formula & case & theory & remark & infrared intensity (per cell, field normal to the surface) [km/mol] \\
\hline
α-cristobalite SiO2(101) with 4.9 single silanols per nm² & band of the umbrella of CH3 bonded to In (2 modes per cell) at the reacting site after the step O-SiMe3* + InMe3 → O-InMe2* + SiMe4 (earlier: SiMe3(NMe2) binds at O-H and loses NMe2 as HNMe2), 1.6 nm² cell & rev-vdW-DF2 & not checked against measurements; the product may have lower forms & 0.5 \\
β-Si$_{3}$N$_{4}$(0001) covered with NH$_{2}$ (6.0 nm⁻²) and NH (6.0 nm⁻²) & band of the symmetric N-C stretch of CH3 bonded to N (3 modes per cell) at the reacting site after the step N-H* + Hf(NMe2)4 → N-Hf(NMe2)3* + HNMe2, 1.5 nm² surface cell & PBEsol & not checked against measurements; the product may have lower forms & 17 \\
H–Si(100)(2×1) with one Si–H bond per dimer atom & band of the bend of CH bonded to two C (mixed with the skeletal bend at C bonded to two C and Si; the 8th highest in wavenumber of 9 such; one mode per cell) at the reacting site after the step Si-H* + SiPh(OMe)3 → Si-SiPh(OMe)2* + MeOH, 1.2 nm² surface cell & rev-vdW-DF2 & not checked against measurements; the product may have lower forms & 1.0 \\
amorphous InGaZnO$_{4}$ with 6.9 OH/nm² & band of the Si-H stretch of SiH2 bonded to two O (the higher in wavenumber of 2 such; one mode per cell) at the reacting site after the step O-H* + O-SiH3* → (O)2SiH2* + H2 (earlier: SiH3(NiPr2) binds at O-H and loses NiPr2 as HNiPr2), 1.2 nm² surface cell & r2SCAN+rVV10 & not checked against measurements; one small patch, and a learned potential made the glass; the product may have lower forms & 110 \\
bare Ir(111) & band of the C-H stretch of CH3 bonded to N (mixed with the antisymmetric C-H stretch of CH3 bonded to N; the higher in wavenumber of 2 such; 3 modes per cell) at the reacting site after the step Ti(NMe2)4 → Ti(NMe2)3* + NMe2*, 1.0 nm² cell & PBEsol & not checked against measurements; the product may have lower forms & 29 \\